When the reaction Ru(CH2CHCHCH2)(PhEt)(g) + 8/7 chd(g) → Ru(s) + PhEt(g) + 38/21 C6H6(g) + 15/7 H2(g) (PhEt: ethylbenzene, chd: 1,3-cyclohexadiene) is calculated with rev-vdW-DF2 (remark: this method missed its lab check, putting depositions too far uphill), the electronic energy of reaction is -1.56 eV, the reaction free energy at 200 °C with each gas at 1 bar is -3.70 eV, the reaction free energy at 300 °C with each gas at 1 bar is -4.06 eV and the reaction free energy at 400 °C with each gas at 1 bar is -4.42 eV.
When the reaction Mo(PhMe)2(g) + 22 (CH3)2NNH2(g) → Mo(s) + 22 HN(CH3)2(g) + 14 HCN(g) + 8 NH3(g) is calculated with r2SCAN+rVV10//rev-vdW-DF2 (remark: this method missed its lab check, putting depositions too far uphill), the electronic energy of reaction is -2.93 eV, the reaction free energy at 200 °C with each gas at 1 bar is -21.49 eV, the reaction free energy at 300 °C with each gas at 1 bar is -25.01 eV and the reaction free energy at 400 °C with each gas at 1 bar is -28.53 eV.
When Mo(PF3)6(g) + 2 SiH4(g) → MoSi2(s) + 6 PF3(g) + 4 H2(g) is calculated with optB88-vdW//rev-vdW-DF2 (remark: this method missed its lab check, putting depositions too far uphill), the electronic energy of reaction is 1.78 eV, the reaction free energy at 200 °C with each gas at 1 bar is -3.61 eV, the reaction free energy at 300 °C with each gas at 1 bar is -4.61 eV and the reaction free energy at 400 °C with each gas at 1 bar is -5.62 eV.
We ran rev-vdW-DF2 on the reaction Rh(hfac)(CO)2(g) + 11/2 H2(g) → Rh(s) + CF3CHO(g) + 3 CO(g) + 2 CH4(g) + 3 HF(g) (hfac: hexafluoroacetylacetonate) (remark: this method missed its lab check, putting depositions too far uphill) and found that its electronic energy of reaction is -1.04 eV, its reaction free energy at 200 °C with each gas at 1 bar is -2.96 eV, its reaction free energy at 300 °C with each gas at 1 bar is -3.47 eV and its reaction free energy at 400 °C with each gas at 1 bar is -3.96 eV.
We ran r2SCAN+rVV10//rev-vdW-DF2 on the reaction 7/6 Al(CH3)3(g) + TiI4(g) → TiAl(s) + 1/6 AlI3(g) + 7/2 CH3I(g) (remark: this method missed its lab check, putting depositions too far uphill) and found that its electronic energy of reaction is 3.40 eV, its reaction free energy at 200 °C with each gas at 1 bar is 2.80 eV, its reaction free energy at 300 °C with each gas at 1 bar is 2.68 eV and its reaction free energy at 400 °C with each gas at 1 bar is 2.55 eV.
When the reaction Ti(C6H6)2(g) + 3 SiH3Cl(g) → TiSi2(s) + 2 C6H6(g) + SiHCl3(g) + 4 H2(g) is calculated with rev-vdW-DF2 (remark: this method missed its lab check, putting depositions too far uphill), the electronic energy of reaction is -2.11 eV, the reaction free energy at 200 °C with each gas at 1 bar is -3.68 eV, the reaction free energy at 300 °C with each gas at 1 bar is -3.98 eV and the reaction free energy at 400 °C with each gas at 1 bar is -4.29 eV.
When the reaction Sc(Me-amd)Cp2(g) + 23/4 [AlH(CH3)2]2(g) → Al3Sc(s) + 12/5 AlCp(g) + 61/10 Al(CH3)3(g) + 2 HCN(g) + 59/10 H2(g) + 47/10 CH4(g) (Me-amd: N,N'-dimethylacetamidinate) is calculated with RPBE//rev-vdW-DF2 (remark: this method missed its lab check, putting depositions too far uphill), the electronic energy of reaction is 6.68 eV, the reaction free energy at 200 °C with each gas at 1 bar is -3.23 eV, the reaction free energy at 300 °C with each gas at 1 bar is -5.10 eV and the reaction free energy at 400 °C with each gas at 1 bar is -6.97 eV.
When the reaction Ir(EtCp)(cod)(g) + 15 (CH3)2NNH2(g) → Ir(s) + 15 CH3NCH2(g) + 15 HCN(g) + 51/2 H2(g) (cod: 1,5-cyclooctadiene) is calculated with RPBE//rev-vdW-DF2 (remark: this method missed its lab check, putting depositions too far uphill), the electronic energy of reaction is 21.42 eV, the reaction free energy at 200 °C with each gas at 1 bar is -13.71 eV, the reaction free energy at 300 °C with each gas at 1 bar is -19.48 eV and the reaction free energy at 400 °C with each gas at 1 bar is -25.33 eV.
We ran rev-vdW-DF2 on the reaction Ni(CH2CHCH2)2(g) + SiH3CH3(g) → NiSi(s) + 7/2 C2H2(g) + 9/2 H2(g) (remark: this method missed its lab check, putting depositions too far uphill) and found that its electronic energy of reaction is 7.00 eV, its reaction free energy at 200 °C with each gas at 1 bar is 2.34 eV, its reaction free energy at 300 °C with each gas at 1 bar is 1.55 eV and its reaction free energy at 400 °C with each gas at 1 bar is 0.74 eV.